Within HSE06, the (10-10) face of hexagonal AlMgCa (P-62m, #189) (13.5 Å thin film) is found to have a WF of 3.10 eV. Within HSE06, the (110) surface of RhPdZnGa (F-43m) (4.2 Å film) is found to have a WF of 4.58 eV. The (010) face of orthorhombic Sn3CuAu2 (Cmcm, #63) (11.2 Å thin film) was studied in r²SCAN+SOC (remark: doubtful), where its WF equals 4.41 eV. The (10-10) face of hexagonal InPdU (P-62m, #189) (6.2 Å thin film) was studied in PBEsol, where its WF equals 3.24 eV. The (100) surface of Y2GaSi2 (Immm) (6.0 Å film) was studied in r2SCAN, where its WF equals 3.48 eV. The (10-11) face of rhombohedral Fe6V7 (R-3m, #166) (11.9 Å thin film) was studied in r2SCAN (remark: doubtful), where its WF equals 3.91 eV. The (10-10) face of hexagonal Sn2Al3CoLa3 (P-62m, #189) (12.8 Å thin film) was studied in PBEsol, where its WF equals 3.19 eV. Within PBEsol, the (11-20) surface of CrMo2CN2 (P-6m2) (4.2 Å film) is found to have a WF of 4.24 eV. The (100) face of orthorhombic NiBaGe (Pnma, #62) (11.7 Å thin film) was studied in LDA, where its WF equals 2.92 eV. The (001) face of tetragonal AlFeGe (P4/nmm, #129) (21.9 Å thin film) was studied in PBEsol, where its WF equals 4.19 eV. Within PBEsol, a (001) film of FeCo6Ni2 (about 10 Å thick (on the ordered crystal's own axes), with Pd for the outermost Co) is found to have a WF of 4.96 eV. The (100) surface of NbPd4 (I4/m) (9.4 Å film) was studied in WC, where its WF equals 4.25 eV.